1. hexagonal InS (P63/mmc, no. 194): HSE06+D3(BJ) (remark: doubtful: it includes the strain energy of another functional's geometry) energy relative to the P-6m2 phase 1.78 meV/atom
2. rhombohedral ordered Cd0.5Zn0.5S (R3m, no. 160): PET-OMat-S (machine-learned potential) energy relative to the P-6m2 phase -163.3 meV/atom
3. rhombohedral TiCo (R-3m, no. 166): PET-OMat-S (machine-learned potential) energy relative to the P-6m2 phase -25.79 meV/atom
4. tetragonal ordered In0.5Ga0.5N (I-42d, no. 122): r2SCAN energy relative to the P-6m2 phase -296.6 meV/atom